Calculated properties

α-Al2O3 (R-3c), O vacancy adjacent to a Zn-on-Al substitution, charge +2, spin 1/2, about C1 symmetry, nucleus: Al with 6 O at 1.84 to 2.00 Å, 1.87 Å from the atom with the most spin by DD-PBE0 on HSE06 geometries (remark: the isotropic part lacks core polarization) -> ²⁷Al isotropic hyperfine coupling constant -12.2 MHz, ²⁷Al dipolar hyperfine coupling b (A_∥ = a_iso + 2b) -0.43 MHz